First-principles data

Crystal & System & Functional & Remark & Work function of the bare surface [eV] \\
\hline
bare Al(111) surface & ordered monolayer of the thiol C18H38S (R-SH → RS* + ½ H2, R = octadecyl), 3.63 molecules per nm², 1 per cell & BEEF-vdW on rev-vdW-DF2 geometries & not checked against measurements & 4.29 \\
bare θ-TaN(0001), Ta termination & ordered monolayer of the carboxylic acid C11H5F17O2 (R-COOH → RCOO* + ½ H2, R = 1H,1H,2H,2H-perfluorodecyl), 3.84 molecules per nm², 2 per cell & optB88-vdW on rev-vdW-DF2 geometries & not checked against measurements; noisy by about 0.05 eV & 5.26 \\
bare Ta(110) surface & ordered monolayer of the thiol C6HF5S (R-SH → RS* + ½ H2, R = pentafluorophenyl), 4.35 molecules per nm², 2 per cell & optB88-vdW on rev-vdW-DF2 geometries & not checked against measurements; noisy by about 0.05 eV & 5.00 \\
bare Ir(111) & ordered monolayer of the amine C6H7N (R-NH2 → RNH2*, R = phenyl), 5.24 molecules per nm², 2 per cell & BEEF-vdW on rev-vdW-DF2 geometries & not checked against measurements & 5.72 \\
bare Nb(110) surface & ordered monolayer of the carboxylic acid C7H6O2 (R-COOH → RCOO* + ½ H2, R = phenyl), 4.34 molecules per nm², 2 per cell & rev-vdW-DF2 & not checked against measurements & 4.70 \\
bare W(110) surface & ordered monolayer of the carboxylic acid C8H8O2 (R-COOH → RCOO* + ½ H2, R = benzyl), 4.72 molecules per nm², 2 per cell & r²SCAN+rVV10 on rev-vdW-DF2 geometries & not checked against measurements & 5.01 \\
bare Ni(111) surface & ordered monolayer of the alkyne C10H18 (R-C≡CH → RCC* + ½ H2, R = octyl), 3.85 molecules per nm², 1 per cell & optB88-vdW on rev-vdW-DF2 geometries & not checked against measurements; noisy by about 0.05 eV & 5.39 \\
bare Co(0001) surface & ordered monolayer of the carboxylic acid C7H5F9O2 (R-COOH → RCOO* + ½ H2, R = 1H,1H,2H,2H-perfluorohexyl), 3.17 molecules per nm², 1 per cell & optB88-vdW on rev-vdW-DF2 geometries & not checked against measurements; noisy by about 0.05 eV & 5.23 \\
bare Ag(111) & ordered monolayer of the amine C18H39N (R-NH2 → RNH2*, R = octadecyl), 5.56 molecules per nm², 2 per cell & r²SCAN+rVV10 on rev-vdW-DF2 geometries & not checked against measurements & 4.53 \\
clean NiAl(110) & ordered monolayer of the alkyne C8H6 (R-C≡CH → RCC* + ½ H2, R = phenyl), 3.46 molecules per nm², 2 per cell & optB88-vdW on rev-vdW-DF2 geometries & not checked against measurements; noisy by about 0.05 eV & 4.89 \\
bare Au(111) surface & ordered monolayer of the phosphonic acid C2H7O3P (R-PO(OH)2 → RPO3H* + ½ H2, R = ethyl), 3.92 molecules per nm², 2 per cell & optB88-vdW on rev-vdW-DF2 geometries & not checked against measurements; noisy by about 0.05 eV; without the herringbone reconstruction & 5.50 \\
bare RuAl(110) & ordered monolayer of the phosphonic acid C12H11O3P (R-PO(OH)2 → RPO3H* + ½ H2, R = biphenyl-4-yl), 3.19 molecules per nm², 2 per cell & optB88-vdW on rev-vdW-DF2 geometries & not checked against measurements; r2SCAN+rVV10's magnetism here may be an artefact; noisy by about 0.05 eV & 4.92 \\
bare Ti(0001) surface & ordered monolayer of the thiol C4H10S (R-SH → RS* + ½ H2, R = butyl), 4.49 molecules per nm², 1 per cell & rev-vdW-DF2 & not checked against measurements; r2SCAN+rVV10's magnetism here may be an artefact & 4.58 \\
bare RuO2(110) & ordered monolayer of the alcohol C12H26O (R-OH → RO* + H*, R = dodecyl, H* on a surface anion), 3.4 molecules per nm², 2 per cell & optB88-vdW on rev-vdW-DF2 geometries & not checked against measurements; r2SCAN+rVV10's magnetism here may be an artefact; noisy by about 0.05 eV & 5.75 \\
clean β-Mo2N(001) & ordered monolayer of the amine C18H39N (R-NH2 → RNH2*, R = octadecyl), 5.54 molecules per nm², 1 per cell & r²SCAN+rVV10 on rev-vdW-DF2 geometries & not checked against measurements; r2SCAN+rVV10's magnetism here may be an artefact & 3.81 \\
bare Pt(111) surface & ordered monolayer of the alcohol C12H26O (R-OH → RO* + ½ H2, R = dodecyl), 5 molecules per nm², 1 per cell & optB88-vdW on rev-vdW-DF2 geometries & not checked against measurements; noisy by about 0.05 eV & 5.99 \\
bare Cu(100) surface & ordered monolayer of the sulfonic acid C4H10O3S (R-SO3H → RSO3* + ½ H2, R = butyl), 3.94 molecules per nm², 1 per cell & optB88-vdW on rev-vdW-DF2 geometries & not checked against measurements; noisy by about 0.05 eV & 4.82 \\
bare Mo(110) & ordered monolayer of the carboxylic acid C12H22O2 (R-COOH → RCOO* + ½ H2, R = undec-10-enyl), 4.09 molecules per nm², 2 per cell & BEEF-vdW on rev-vdW-DF2 geometries & not checked against measurements & 4.80 \\